dissociation step N2(a) → 2 N(a) over Ru(0001) with an adlayer of 9.8 NH per nm², 1.02 nm² surface supercell by optB88-vdW//rev-vdW-DF2 (remark: the same calculation in rev-vdW-DF2 missed its lab check on clean surfaces' barriers; the layer rearranges into a higher form than its reference, and a lower one may exist; the barrier may be too high, as the path starts above the reactants' lowest state) -> activation barrier relative to the adsorbed reactant 2.57 eV
CHNH2* → CHNH* + H* on the Si-terminated (10-11) surface of hexagonal MoSi2 by rev-vdW-DF2 -> length of the breaking N-H bond in the transition state 1.43 Å, abs(ν_imag) at the TS, rigid slab 1199 cm⁻¹, net Bader charge of the adsorbate at the transition state -1.57 e, ΔZPE‡ (forward) -0.22 eV
amorphous Al2O3 with 7.2×10¹⁴ OH/cm², thiophene adsorbed, 1.11 nm² surface unit cell, gas-phase pressure of 10 Pa by transition-state theory on ωB97M-V//r²SCAN+rVV10 (remark: not checked against measurements; includes a surface proton's move; one patch of a glass that a learned potential made; the slab has a lower form) -> log10(equilibrium coverage) of the molecularly adsorbed species at 250 °C, as a fraction of sites and with reactions neglected -5.4
α-cristobalite SiO2(101) with 4.9 single silanols per nm², O atom (in a molecule with no bond to the surface; bonded to C and Si; accepting an H bond from O; one of 4 alike) of intact adsorbed Si(OEt)4, coverage 0.61 per nm² by PBEsol ΔSCF on r²SCAN+rVV10 geometries (remark: not checked against measurements) -> O 1s core-level shift relative to O bonded to C and Si in gas-phase TEOS 0.72 eV
self-trapped holes (a peroxide at charge +2) in amorphous In-Ga-Zn oxide (In:Ga:Zn = 1:1:2) by DD-PBE0 (remark: a learned potential made the glass; not checked against measurements, and a related check on crystals missed) -> standard deviation of the (+2/0) charge transition level across sites at the top of the valence band 0.10 eV, standard deviation σ of the height of the (+2/0) defect transition level above the valence band edge, over sites at the VB top 0.09 eV
bare Si(100), with buckled dimers (p(2×2)), surface Si atom (bonded to 3 Si, and to C of the adsorbate; 0.3 Å below the adsorbate-free surface's top heavy atom; one of 2 alike) beside intact adsorbed C2H4, coverage 0.85 per nm² by PBEsol ΔSCF on r²SCAN+rVV10 geometries -> binding energy Eb of the silicon 2p3/2 level with respect to the vacuum level of the surface without adsorbates (calibrated to one measured line) 104.15 eV, Si 2p3/2 core-level shift with respect to the substrate line -0.20 eV
prereaction complex for C6H5NH2(g) + Si(OCH3)(OSiH3)3(g) → Si(OH)(OSiH3)3(g) + C6H5NHCH3(g), singlet; second reactant: a molecular model of a methoxy group; surface modeled: silica by r²SCAN-D4//ωB97X-D3(BJ) (remark: not checked against measurements) -> 298 K enthalpy referenced to the isolated reactants -28.6 kJ mol⁻¹
Cr-doped Rh(111) with 0.25 ML Cr substituted in the surface layer by r²SCAN+rVV10 (remark: the added element's arrangement is assumed) -> electron work function 5.03 eV
single Mo adatom on uncoated TiN(100) by rev-vdW-DF2 (remark: the same calculation in r2SCAN+rVV10 missed its lab check on metal adatoms; functionals disagree on its spin) -> Eb of the adatom relative to the free atom (negative = bound) -2.823 eV
a-InGaZnO (In:Ga:Zn = 4:2:3), In atom (with a share of the trapped electrons; neighbours O at 2.05, 2.18, 2.25, 2.29 and 2.35 Å; nearest metal In at 2.99 Å; 1.94 Å from the defect) at an O vacancy (charge 0; the missing O was bonded to 3 In and 1 Zn; nearest metals In at 1.9 Å, In at 2.2 Å, Zn at 2.3 Å, In at 2.3 Å and Zn at 3.2 Å) by HSE06 on r²SCAN geometries (remark: such values missed their lab check, which had only other elements; a learned potential made the glass; it may ionize in a larger cell) -> C_Q(¹¹⁵In) -237 MHz, electric field gradient asymmetry parameter 0.66
neutral Xe atom interacting with a neutral Tl atom in vacuum, lowest-energy state found, with respect to the isolated atoms by scalar-relativistic CCSD(T) (remark: not checked against measurements; lacks spin-orbit coupling, which matters here) -> E_int at R = 3.25 Å 0.092 eV, E_int at R = 3.5 Å -0.004 eV
gas-phase dissociative ionization e⁻ + FeCp(CO) → FeCp⁺ + CO + 2 e⁻ by PBE0-D3(BJ)//ωB97X-D3(BJ) (remark: not checked against measurements) -> thermochemical onset at 0 K 8.43 eV
Ga2O3 in the amorphous phase, Ga atom (bonded to 4 O at 1.80 to 1.84 Å), no defects, quench #1 by LAK on r²SCAN geometries (remark: such values missed their lab check; a learned potential made the glass; the sign means little, as η is near 1) -> quadrupole interaction constant C_Q of the ⁷¹Ga nucleus 6.0 MHz
surface-bound CH3CH2CH on (210)-oriented TiSi (silicon termination, axial lengths b < c < a) by optB88-vdW//rev-vdW-DF2 (remark: the same calculation in rev-vdW-DF2 missed its lab check) -> formation energy referenced to gas-phase CH4 and H2 1.57 eV
bare W(110), bis(dimethylamino)dimethylsilane adsorbed, 1.13 nm² cell by transition-state theory on optB88-vdW//r²SCAN+rVV10 (remark: not checked against measurements) -> Arrhenius activation energy of molecular desorption at 250 °C 1.54 eV, base-10 logarithm of the rate constant for desorption of the intact molecule in s⁻¹ at 150 °C 2.5, base-10 logarithm of the rate constant for desorption of the intact molecule in s⁻¹ at 250 °C 6.1, base-10 logarithm of the rate constant for desorption of the intact molecule in s⁻¹ at 350 °C 8.4, base-10 logarithm of the rate constant for desorption of the intact molecule in s⁻¹ at 450 °C 10.1
a-InGaZnO (In:Ga:Zn = 4:1:1), In atom (with a share of the trapped electrons; neighbours O at 2.12, 2.16, 2.21 and 2.24 Å; nearest metal Ga at 2.77 Å; 2.04 Å from the defect) at an O vacancy (charge 0; the missing O was bonded to 2 In, 1 Ga and 1 Zn; nearest metals Ga at 1.3 Å, In at 2.0 Å, In at 2.4 Å, Zn at 2.5 Å and In at 3.5 Å) by HSE06 on r²SCAN geometries (remark: such values missed their lab check, which had only other elements; a learned potential made the glass) -> C_Q(¹¹⁵In) 349 MHz, electric field gradient asymmetry parameter 0.54
Y-doped polar orthorhombic Hf0.5Zr0.5O2 (Pca2₁) with Y on 6.25% of cation sites and charge-compensating vacancies on 1.56% of O sites, (001) film with εxx = εyy = +1% in the film plane, one Hf15Zr15Y2O63 SQS supercell, all polar units switched together via the tetragonal phase by DFT (PBEsol) (remark: not checked against measurements; the tetragonal structure is no minimum here, so the path may pass by others) -> energy difference between the reversed and initial states at fixed dopant positions 14.2 meV per formula unit, c-axis spontaneous polarization, half the polarization change on switching 46.3 μC/cm²
surface reaction CH3N(CH)CHCHNCH3_ads → CH3NCHCH_ads + CH3NCH_ads at the Co/Si-terminated (100) surface of CoSi by optB88-vdW//rev-vdW-DF2 (remark: not checked against measurements) -> ΔE_rxn (species adsorbed separately) -0.30 eV
Si vacancy with added H near the interface of SiO2 on Si(001) (model 3), depth in Si = 3.4 Å, relative to interface 1 by HSE06 hybrid DFT (remark: one site in one model) -> net magnetic moment (spin only) in charge state +1 0.00 μ_B, length of the shortest bond formed by the H atom, with Si, charge state +1 1.492 Å, atomic charge of H in the intrinsic atomic orbital basis, charge state +1 -0.10 e
sellaite (MgF2), As-for-Mg substitution by DD-RSH-CAM -> FWHM at room temperature of the luminescence from hole capture by a centre of charge 0 1.00 eV
neutral Be atom interacting with a neutral Ti atom in vacuum, lowest-energy state found, with respect to the isolated atoms by scalar-relativistic r²SCAN (remark: not checked against measurements; r2SCAN's free Ti atom has a configuration that isn't the lowest in CCSD(T)) -> E_int at R = 2 Å -0.344 eV, E_int at R = 2.2 Å -0.849 eV
underdense amorphous InGaZnO4 of density 4.75 g/cm³, In atom (neighbours O at 2.07, 2.16, 2.16, 2.25 and 2.25 Å; nearest metal Ga at 2.97 Å; 2.15 Å from the defect) at an O vacancy (charge +1; the missing O was bonded to 3 In; nearest metals In at 1.8 Å, In at 2.0 Å, In at 2.2 Å, Zn at 3.2 Å and Zn at 3.4 Å) by r2SCAN meta-GGA (remark: not checked against measurements; a learned potential made the glass; this method's Ga and In couplings were 30 to 70% too small in two measured radicals; the isotropic part lacks core polarization; this form is never the stable one in HSE06) -> ¹¹⁵In Fermi contact hyperfine coupling 149 MHz, ¹¹⁵In hyperfine coupling tensor principal component (smallest in magnitude) 140 MHz, ¹¹⁵In hyperfine coupling tensor principal component (intermediate in magnitude) 142 MHz, ¹¹⁵In hyperfine coupling tensor principal component (largest in magnitude) 165 MHz
NH3 on β-Si3N4(0001) with surface coverages of 6.0 OH/nm² and 6.0 NH/nm², non-dissociative adsorption, θ = 0.67 nm⁻² by r²SCAN+rVV10 (remark: the surface is metastable, as it has a lower form) -> distortion energy of the surface on adsorption 0.26 eV, molecular deformation energy on adsorption 0.00 eV, adsorbate-slab interaction energy, excluding deformation energies -0.93 eV, ΔEc,nl on adsorption (nonlocal dispersion term) -0.10 eV, change in vibrational zero-point energy (ZPE) due to adsorption 0.10 eV, maximum harmonic frequency of the adsorbate 3578 cm⁻¹
the aqueous cleavage of the Si-N bond of SiH2(NH2)-NHSiH3 (a cluster model of hydrogen-rich nitride or polysilazane) by acid hydrolysis with H3O⁺, 3 further explicit waters, etchant at 1 mol/L, associative path by LC-ωPBE-D3(BJ)/SMD//B3LYP-D4 (remark: this method missed its lab check; the change with temperature is unreliable; probably overstates the barrier, as another protonated group would leave first; rough, as its top isn't a saddle; ωB97M-V's Si-N barriers are far below those from measured etch rates) -> log10 of the reaction rate per bond in 1/s from the Eyring equation at 80 °C with 1 M etchant 9.2, log10 of the reaction rate per bond in 1/s from the Eyring equation at 160 °C with 1 M etchant 10.0
Ti2AlC in P63/mmc, Ag migration by the interstitial mechanism by optB86b-vdW on r²SCAN geometries (remark: not checked against measurements) -> Em in the (001) plane 0.26 eV, upper bound on the migration barrier for three-dimensional diffusion 7.84 eV, highest saddle-point energy along the Ag diffusion path relative to bulk Ag 1.44 eV
gaseous ZrCl3(NEt2) by PBE0-D3(BJ) -> minimum Zr-Cl distance from the central atom to a ligand 2.343 Å, upper end of the range of central Zr to ligand Cl distances 2.357 Å, coordination bond length Zr-N, central atom to ligand 1.967 Å, intrinsic atomic orbital (IAO) charge of the central Zr atom 1.29 e, Bader charge of the central Zr atom 2.36 e
bare Mo(110) substrate, ordered monolayer of the phosphonic acid C11H25O3P (R-PO(OH)2 → RPO3H* + ½ H2, R = undecyl) by r²SCAN+rVV10 on rev-vdW-DF2 geometries (remark: this kind of calculation missed its lab check) -> most favourable monolayer density in terms of energy per molecule (of 3.58, 4.09 and 4.77) 4.77 molecules/nm²
extra Zn atom in H-free amorphous silicon oxycarbide with 9% C, averaged over the lowest-energy site in each cell by DD-PBE0 on r²SCAN geometries (remark: not checked against measurements; the glass is a bond-switching model) -> (+2/0) CTL above the VBM 3.38 eV
one ruthenium atom on an unsupported 1H-MoS2 monolayer with two neighbouring columns of sulfur removed by rev-vdW-DF2 on r²SCAN+rVV10 geometries (remark: not checked against measurements; assumes that the spin changes freely; leaving the opening costs more) -> cross-layer diffusion barrier starting at the landing site 1.23 eV
surface-bound NH2 on (210)-oriented HfSi (silicon termination, axial lengths b < c < a) by rev-vdW-DF2 -> adsorbate net charge from Bader charge analysis -0.62 e, adsorption-induced work function change at a coverage of one adsorbate per 1.07 nm² -0.25 eV, maximum harmonic vibrational wavenumber of the adsorbate 3409 cm⁻¹
interstitial B at the NiAl(110)/O-terminated α-quartz SiO2(0001) interface, minimum-energy interstitial site, 1 solute atom/1.74 nm², supercell matching 15:8 surface cells, rotation θ = 30°, ε(SiO2) = 2.9%, 0.8% by r2SCAN meta-GGA (remark: not checked against measurements; an idealized interface, with no sites tried inside the SiO2; the partner has distorted) -> energy of the segregated solute minus that of the solute at an interstitial site in bulk NiAl -3.26 eV
the gas-phase dissociation SbHBr2⁻ → SbHBr⁻ + Br by ωB97M-V//ωB97X-D3(BJ) (remark: not checked against measurements) -> 0 K dissociation energy 2.90 eV